Simulation summary

CsBa5Ta4Nb2O18 in Pmmm, no. 47 by r2SCAN meta-GGA => shear modulus 107 GPa, Young's modulus 270 GPa
CaLaAlSi2 in Pnma, no. 62 by DFT (PBEsol) => net moment 0.00 μB/atom
Rb3KBa2Cu2 in P-3m1 by r2SCAN meta-GGA => volume 58.3 Å³/atom
Co3RhSn3Ge3Te6 in R-3 by r2SCAN meta-GGA => energy of formation -0.24 eV/atom
B2PN(111) slab in I-42d, no. 122 by r2SCAN meta-GGA (remark: may be polar) => surface energy 1.81 J/m2
Zn4B6O13 in I-43m, no. 217 by an optimally tuned hybrid (PBE-based) => tuned share of exact exchange at short range 34.2 %, spread of the Wannier function that it's tuned on 0.79 Å²
Sc3TaS7 in R-3, no. 148, temperature: 300 by HSE06 hybrid DFT => lattice thermal conductivity along c at 300 K by the Boltzmann equation in HSE06 1.73 W/(m K)
Ca4IrIn in C2/c, no. 15 by r²SCAN, for the best-conducting or the mean polarisation (remark: above a zero of ε1 at 0.46 eV that is too damped to count) => energy of the lowest plasmon for the best-conducting or the mean polarisation 10.54 eV